| compound | space group | functional | remark | result |
|---|---|---|---|---|
| RbSrNpCl6 | P-31c | r²SCAN+U | - | Np spin moment magnitude (with SOC) 3.58 Bohr magnetons; net spin moment μ_S from a spin-orbit calculation 3.88 μB per formula unit |
| CaAg8Bi3 | P3m1 | r²SCAN | - | V_zz(Ca) -0.69 ×10²¹ V/m²; electric field gradient asymmetry η at the calcium nucleus 0.00; Ca quadrupolar coupling constant C_Q (absolute value) 0.685 MHz; position of the highest-frequency peak in the calcium NQR spectrum 0.147 MHz |
| LaYTi2O6 | Pmc2_1 | r²SCAN+U | - | shear elastic modulus 68.1 GPa; E 181 GPa; Poisson's coefficient ν 0.33; density 5.73 g/cm3; bulk modulus under hydrostatic loading 177 GPa; elastic anisotropy index Aᵁ 0.43 |
| BaPt2Al5 | Immm | r²SCAN | - | hyperbolic spectral bandwidth Δ(ħω) 0.00 eV; mean interband ε″ (800–2500 nm) 29 |
| LaPdSbO6 | P-31c | r²SCAN | - | average electron effective mass 3.20 m₀ |
| RbK2GdF6 | C2/m | r²SCAN | - | total magnetic moment per atom 0.7 Bohr magnetons per atom |
| rubidium tellurate | C2/m | r²SCAN | - | average electron effective mass 0.62 m₀ |
| KNaSeO3 | P-3m1 | r²SCAN | - | electron effective mass m_n* (density of states) 1.9 m₀; effective conduction band density of states (300 K) 6.4e+19 cm^-3; energy offset of the second conduction band from the first 0.91 eV; hole eff. mass 6.4 m₀; valence band DOS mass 13 m₀; N_V (300 K) 1.2e+21 cm^-3 |
| Rb3CmSb2O6 | P-3m1 | r²SCAN | - | energy above the convex hull 0.0 meV atom⁻¹; cohesion energy 4.43 eV/atom; density 5.59 g/cm3; total moment μ_tot 0.00 μB per formula unit; heat of formation with spin-orbit effects included -2.074 eV/atom |
| Zr2NiAl2 | C2/c | r²SCAN | - | ε″ (interband, 0.5 eV) 57; ε″ (interband, 0.75 eV) 50; ε″ (interband, 1 eV) 40; ε″ (interband, 1.25 eV) 29; ε″ (interband, 1.5 eV) 21; ε″ (interband, 2 eV) 14 |
| Zr2Cr3Si | Cmcm | r²SCAN | metallic, and in good metals electrons carry most of the heat | bulk-to-shear modulus ratio 1.46; longitudinal wave speed c_L 5.69 km/s; speed of sound (transverse waves) 3.40 km/s; v_m 3.77 km/s; Debye temp. 442 K; minimum lattice thermal conductivity κ_min 1.1 W/(m·K) |
| Ra3Al2Ge2 | Immm | r²SCAN | - | ratio of absorption cross-section to particle volume for a small sphere suspended in water at wavelengths of 400 to 700 nm 13 μm²/μm³; ratio of absorption cross-section to particle volume for a small sphere suspended in water at wavelengths of 700 to 1350 nm 4.3 μm²/μm³ |